DFT results

When Cs₂LiVO₄ (Cmc2₁, orthorhombic) is calculated with r2SCAN, the ρ_calc is 4.25 g/cm3, the decomposition energy ΔE_d (compound minus competing phases) is -28 meV atom⁻¹ and the crystal binding energy relative to isolated atoms is 4.82 eV per atom.